Computed values

the reaction CO2* → CO* + O* on Ru(10-15) precovered with 8.9 O per nm², 1.35 nm² cell by rev-vdW-DF2 (remark: this method missed its lab check on clean surfaces' barriers; the barrier may be too high, as the path starts above the reactants' lowest state; the layer rearranges into a higher form than its reference, and a lower one may exist; the search may have missed a lower arrangement of the layer) => activation barrier from the adsorbed reactant 0.98 eV, energy of the transition state relative to the gas-phase reactant 0.64 eV